Calculated properties

Formula	Symmetry	System	Functional	Remark	Result
YNi₂In(101̄0) slab	P6₃/mmc, hexagonal	11.3 Å thick	r²SCAN	-	density of states within about 0.2 eV of the Fermi level 0.684 states/eV per atom
Sc₂Si₃	Fdd2, orthorhombic	Ta atom occupying a Sc lattice site (Ta_Sc), 1 in every 12 substituted	HSE	-	density of states within about 0.4 eV of the Fermi level 0.291 states/eV per atom
MgLa₂Ir₃Ge₄	P4̄m2, tetragonal	Cd atom occupying a Mg lattice site (Cd_Mg), 1 in every 4 substituted	BEEF-vdW	doubtful: it includes the strain energy of another functional's geometry	substitution energy 0.66 eV
BaScAu(100) slab	P4/nmm, tetragonal	12.0 Å thick	GGA-PBEsol	-	work function 2.64 eV